1. B-doped Si3Ge (P-4m2, 2.08% of Ge sites substituted, 2.5×10²⁰ cm⁻³), ordered alloy, neutral dopants in a periodic supercell, undoped r2SCAN lattice parameters, without SOC: LAK on r²SCAN geometries (remark: the same calculation in HSE06 missed its lab check) calculated host band gap change from the same number of free holes alone (jellium countercharge, no dopant atoms) 0.005 eV, optical effective mass for the same hole doping modelled by a uniform neutralising background instead of dopants 0.331 m_0, unscreened free-carrier plasma energy of the dopant-free host under p-type jellium doping to the same carrier concentration 1.02 eV
2. Mg3Ni2Ga (space group Fd-3m), structure optimized with r2SCAN: LAK + Boltzmann transport with a constant mean free path (remark: the same calculation in r2SCAN missed its lab check) apparent carrier density 1/(e·abs(⟨RH⟩)) at 295 K 14.0 ×10²² cm⁻³, μH/λ at 295 K (mean free path λ in nm) 0.302 cm²/Vs
3. gaseous Ru(N2), name: (dinitrogen)ruthenium: r²SCAN-D4//ωB97X-D3(BJ) (remark: the singlet is spin-contaminated, so the true gap is probably about twice this) Eel(S = 0) − Eel(S = 1) 0.38 eV
4. bare Ir(111), surface Ir atom (bonded to 9 Ir, and to Mo of the adsorbate; 0.2 Å above the adsorbate-free surface's top heavy atom) beside intact adsorbed MoF6, coverage 0.98 per nm²: r²SCAN on r²SCAN+rVV10 geometries (remark: partly dissociated, with a bond stretched by over 18%) Q_Bader of Ir (ground state) -0.26 e, final-state Bader charge of Ir, including the core-hole charge -0.39 e
5. the gas-phase oxidative addition MoHCp(CO)2 + NH3 → MoH2(NH2)Cp(CO)2: ωB97M-V//ωB97X-D3(BJ) Eckart-barrier tunneling enhancement factor at the highest saddle point at 100 °C 2.2, Eckart-barrier tunneling enhancement factor at the highest saddle point at 200 °C 1.7, Eckart-barrier tunneling enhancement factor at the highest saddle point at 300 °C 1.4, Eckart-barrier tunneling enhancement factor at the highest saddle point at 400 °C 1.3
6. isolated neutral Y–Os atom pair, putative electronic ground state: scalar-relativistic r²SCAN E_HOMO at R = 1.4 Å -3.09 eV, E_HOMO at R = 1.5 Å -3.27 eV, E_HOMO at R = 1.6 Å -3.51 eV, E_HOMO at R = 1.8 Å -3.71 eV, E_HOMO at R = 2 Å -4.03 eV
7. methylated a-SiO2 (SiOCH model) with 2.8 Si-CH3 and 1.4 OH per nm², reaction triazole → C2H2N3* + H* (by N-H scission, opening one of the surface's Si-O bonds; triazole = 1,2,4-triazole), 1.45 nm² supercell, gas pressure 10 Pa: transition-state theory on optB88-vdW//r²SCAN+rVV10 (remark: r2SCAN+rVV10 missed its lab check on sticking probabilities; one patch of a glass that a learned potential made; the product can fall back, so it assumes a further step that takes 1 s; the slab may have a lower form; with estimated vibrations) log10 of the net turnover frequency in s⁻¹ at 150 °C, neglecting competing reactions -18.8, log10 of the net turnover frequency in s⁻¹ at 250 °C, neglecting competing reactions -17.8, log10 of the net turnover frequency in s⁻¹ at 350 °C, neglecting competing reactions -17.2, log10 of the net turnover frequency in s⁻¹ at 450 °C, neglecting competing reactions -16.8
8. gaseous WCl(OH), name: chloro(hydroxo)tungsten: ωB97M-V//ωB97X-D3(BJ) W 6s AO contribution to the excess-electron MO (optimized anion) 64 %, W 5d AO contribution to the excess-electron MO (optimized anion) 30 %, proportion of the added electron's orbital lying outside the occupied shells of the free atoms at the optimized anion geometry 5 %, excess-electron orbital RMS radius (optimised anion) 2.1 Å
9. [Mn(NH3)3(OH)(H2O)]⁺ in aqueous solution, trigonal bipyramidal, sextet: B3LYP-D4/C-PCM with no outer waters harmonic wavenumber of the highest-frequency mode 3839 cm^-1
10. process e⁻ + SnCl3(OAc) → SnCl3⁻ + OAc (DEA, gas phase): B2GP-PLYP-D3(BJ)//ωB97X-D3(BJ) (remark: not checked against measurements) thermochemical threshold Eth(0 K) -0.54 eV
11. ordered Hf0.5Zr0.5O2 (space group P21), P(i) center, chemically ordered alloy: r²SCAN with HSE06 band edges (remark: a lower state may be missing; the guest may have taken a host atom's site) lowest stable defect charge state -3 e
12. SiCl4 on clean Cu(110), adsorbed as the whole molecule, 0.93 per square nanometre: rev-vdW-DF2 (remark: the same calculation in r2SCAN+rVV10 missed its lab check; at best metastable, as a reacted form is lower in r2SCAN+rVV10) Ead (negative values indicate attraction to the surface) -0.44 eV